{"formula": "tetragonal Fe4Mg", "sg": "I4/m, no. 87", "xc": "DFT-r2SCAN", "total magnetic moment per atom [μB/atom]": 2.07}
{"formula": "hexagonal Sn2IrTh6", "sg": "P-62m, no. 189", "xc": "DFT-r2SCAN", "total magnetic moment per atom [μB/atom]": 0.00}
{"formula": "trigonal Cd2CaP2", "sg": "P-3m1, no. 164", "xc": "DFT-r2SCAN", "total magnetic moment per atom [μB/atom]": 0.00}
{"formula": "hexagonal antimony(V) chloride (SbCl5)", "sg": "P6_3/mmc, no. 194", "xc": "r²SCAN+D4", "total magnetic moment per atom [μB/atom]": 0.00}
{"formula": "orthorhombic InV5C2", "sg": "Immm, no. 71", "xc": "DFT-r2SCAN", "total magnetic moment per atom [μB/atom]": 0.00}
{"formula": "orthorhombic Zn5Rb2Sb4", "sg": "Cmcm, no. 63", "xc": "r²SCAN+rVV10", "total magnetic moment per atom [μB/atom]": 0.00}
{"formula": "cubic TcMg", "sg": "Pm-3m, no. 221", "xc": "r²SCAN+rVV10", "total magnetic moment per atom [μB/atom]": 1.07}
{"formula": "orthorhombic Pb7SiO16", "sg": "Immm, no. 71", "xc": "DFT-r2SCAN", "total magnetic moment per atom [μB/atom]": 0.00}